Simulation summary

the Bethe-Salpeter equation for an X-ray absorption spectrum (on r²SCAN's bands) predicts that NH3OF4 (R3) has a Bethe–Salpeter N 1s photoabsorption cross section at the lowest-energy peak of 17.405 Mb.
the Bethe-Salpeter equation for an X-ray absorption spectrum (on r²SCAN's bands) predicts that (NO)(PF<sub>6</sub>) (nitrosonium hexafluorophosphate) (R3) has a Bethe–Salpeter N 1s photoabsorption cross section at the lowest-energy peak of 17.385 Mb.
the Bethe-Salpeter equation for an X-ray absorption spectrum (on r²SCAN's bands) gives H<sub>3</sub>F<sub>6</sub>N (P1) a Bethe–Salpeter N 1s photoabsorption cross section at the lowest-energy peak of 24.202 Mb.
the Bethe-Salpeter equation for an X-ray absorption spectrum (on r²SCAN's bands) gives NO3Br (P21) a Bethe–Salpeter N 1s photoabsorption cross section at the lowest-energy peak of 7.210 Mb.
the Bethe-Salpeter equation for an X-ray absorption spectrum (on r²SCAN's bands) gives CNOF<sub>5</sub> (Cm) a Bethe–Salpeter N 1s photoabsorption cross section at the lowest-energy peak of 8.187 Mb.
the Bethe-Salpeter equation for an X-ray absorption spectrum (on r²SCAN's bands) gives (NO<sub>2</sub>)BrF<sub>6</sub> (nitryl hexafluorobromate) (C2/m) a Bethe–Salpeter N 1s photoabsorption cross section at the lowest-energy peak of 15.33 Mb.
the Bethe-Salpeter equation for an X-ray absorption spectrum (on r²SCAN's bands) gives H<sub>4</sub>F<sub>5</sub>NO<sub>2</sub> (P1) a Bethe–Salpeter N 1s photoabsorption cross section at the lowest-energy peak of 7.668 Mb.